Calculated properties

LAK on r2SCAN geometries run on amorphous In-Ga-Zn oxide (In:Ga:Zn = 4:1:1), Ga atom (bonded to 4 O; 3.55 Å from the defect) at an O vacancy holding one H (charge -1; as H on metal; the missing O was bonded to 2 In, 1 Ga and 1 Zn; nearest metals Zn at 2.0 Å, In at 2.2 Å, In at 2.3 Å, Ga at 2.5 Å and Ga at 3.3 Å) (remark: such values missed their lab check; a learned potential made the glass; it may ionize in a larger cell; metals trap two of the electrons, and in HSE06 such forms are almost never as stable as charge +1) finished: quadrupole coupling C_Q of ⁷¹Ga = 11.5 MHz
harmonic transition-state theory on rev-vdW-DF2 run on the reaction Hf(NH2)Cp2Cl2* → Hf(NH2)Cp2Cl* + Cl* on Hf/N-terminated HfN(100) (remark: this method missed its lab check on barriers) finished: log10 of the backward rate constant in s⁻¹ (300 °C, per site at unit coverages) = 1.6
DFT-r2SCAN run on oxygen interstitial (O_i) in a-In-Ga-Zn-O with In:Ga:Zn = 4:2:3, at a site where it rests at charge 0 as a peroxide ion, with O bonded to In at 2.14 Å, In at 2.25 Å, In at 2.34 Å, and O bonded to In at 2.15 Å (remark: a learned potential made the glass; not checked against measurements, and a related check on crystals missed; a single hole may be bound too weakly; one site in one model; includes a lasting rearrangement of the glass) finished: transition level below conduction band (-1/-2) = 0.64 eV, transition level above valence band (-1/-2) = 0.48 eV
HSE06 ΔSCF on r2SCAN+rVV10 geometries run on Ge(100)-(2×1), with one H on each dimer atom, surface Ge atom (bonded to H and 2 Ge, and to N of the adsorbate; level with the adsorbate-free surface's top heavy atom) beside reacted NF3 (split into F2N (on Ge) and F (on Ge)), coverage 0.78 per nm² (remark: a 3p hole stands in for the 3d one; other products may be lower) finished: core-level Ge 3d5/2 binding energy (from the vacuum level of the adsorbate-free surface, calibrated to one measured line) = 34.24 eV, core-level Ge 3d5/2 binding-energy shift (relative to the substrate's own line) = 0.54 eV
DFT-r2SCAN run on OsAl [Pm-3m], Zr migration by the vacancy mechanism, starting from Zr on Os's site and a vacancy of Os, whose lowest pair has Zr moved to Al's site (remark: not checked against measurements; the host rearranges differently round the pair and the lone vacancy) finished: solute-vacancy binding energy (positive if they attract) = 0.53 eV
transition-state theory with Eckart tunneling on CCSD(T)//ωB97X-D3(BJ) run on gas-phase oxygen atom transfer (OAT) reaction of RuCl2(CO)2 with N2O forming RuOCl2(CO)2 and N2 (remark: the same calculation in ωB97M-V missed its lab check on rates; a far lower saddle may exist; its basis overbinds saddles with such heavy atoms, so the barrier is probably too low) finished: log10 of the rate constant in cm³ molecule⁻¹ s⁻¹ (100 °C, high-pressure limit) = -22.0, log10 of the rate constant in cm³ molecule⁻¹ s⁻¹ (200 °C, high-pressure limit) = -20.1, log10 of the rate constant in cm³ molecule⁻¹ s⁻¹ (300 °C, high-pressure limit) = -18.8, log10 of the rate constant in cm³ molecule⁻¹ s⁻¹ (400 °C, high-pressure limit) = -17.9
r2SCAN+rVV10 run on Ta(110) with 3.3 F per nm² on its terrace, etch step *TaOF + *F → TaOF2(g) (the Ta is an adatom, and takes F from the terrace), 1.23 nm² cell (remark: not checked against measurements) finished: reaction energy (to the adsorbed product in its lowest form found) = 0.35 eV
DFT-HSE06 run on zinc blende ZnS [F-43m], vacancy–Na defect pair (V_{Zn}–Na_{Zn}), in its lowest form at each charge (remark: the pair may not be bound; not checked against measurements) finished: slope of the formation energy with tensile biaxial strain in the (001) plane (charge -3, Fermi level at the valence band top, minimum over orientations) = -33 meV/%, slope of the formation energy with tensile biaxial strain in the (001) plane (charge -3, Fermi level at the valence band top, maximum over orientations) = -12 meV/%, slope of the formation energy with tensile strain under uniaxial stress along [110] (charge -3, Fermi level at the valence band top, minimum over orientations) = -22 meV/%, slope of the formation energy with tensile strain under uniaxial stress along [110] (charge -3, Fermi level at the valence band top, maximum over orientations) = -1 meV/%
DFT-r2SCAN run on Ru [P6_3/mmc], Ir diffusion by exchange with a vacancy, on Ru's site, paired with a vacancy of Ru finished: Bader charge of Ir (at the transition state) = -0.30 e, magnetic moment of Ir (at the transition state) = 0 μB, relaxation volume (at the transition state) = -0.5 Å³, shortest Ir-Ru distance (at the transition state) = 2.41 Å
LAK + Landauer transport run on oxygen-containing Σ = 3 (112)[1-10] symmetrical tilt boundary in face-centred cubic Al, interstitial, 2.56 solute atoms per nm² (remark: the same calculation in r2SCAN missed its lab check on pure metals' clean boundaries; may not be converged) finished: specific resistance added to the clean boundary's = 0.145 fΩ m², specific resistance = 0.496 fΩ m², mean electron reflection probability = 40.8 %, Landauer conductance per area = 0.8216 ×10¹⁵ S/m²
PBEsol ΔSCF on r2SCAN+rVV10 geometries run on AlN(10-10), with one NH2 on each top Al and one H on each top N, C atom (in C9H17N2Zr; bonded to 3 H and N; one of 4 alike) of the adsorbed product of the step N-H* + ZrCp(NMe2)3 → N-Zr(C5H5)(NMe2)2* + HNMe2, coverage 1.08 per nm² (remark: not checked against measurements; the product may have lower forms) finished: core-level C 1s binding-energy shift (relative to C bonded to 3 H and N in gaseous ZrCp(NMe2)3) = -1.40 eV
DD-RSH-CAM run on ordered Mg0.125Zn0.875Se [F-43m], Rh replacing Zn, an ordered alloy, on the 4b site with 4 Se neighbours at a mean 2.47 Å (remark: less sure for a partly filled d or f shell) finished: transition level above valence band (+1/0) = 0.28 eV, transition level below conduction band (+1/0) = 2.92 eV, transition level above valence band (0/-1) = 2.42 eV, transition level below conduction band (0/-1) = 0.79 eV